Calculated properties

With r²SCAN on HSE06 geometries, we obtain for an Au_Sn center in rutile stannic oxide (charge 0, spin 1/2, about C2h symmetry, nucleus: Sn with 6 O at 2.05 to 2.09 Å, 3.71 Å from the atom with the most spin, mean of 4 alike) (remark: the isotropic part lacks core polarization) an isotropic ¹¹⁹Sn hyperfine coupling a of -18.4 MHz and an axial ¹¹⁹Sn hyperfine coupling b (A∥ = a + 2b) of -1.20 MHz.

With HSE06, we obtain for a nearest-neighbor Cu_i–Sn_Si pair in diamond cubic silicon (charge 0, spin 1/2, about C2v symmetry, nucleus: Sn with 4 Si at 2.53 to 2.59 Å and 1 Cu at 2.77 Å, part of the defect, 2.77 Å from the atom with the most spin) (remark: probably depends on the cell's size; the isotropic part lacks core polarization) an isotropic ¹¹⁹Sn hyperfine coupling a of -244 MHz and an axial ¹¹⁹Sn hyperfine coupling b (A∥ = a + 2b) of -1.54 MHz.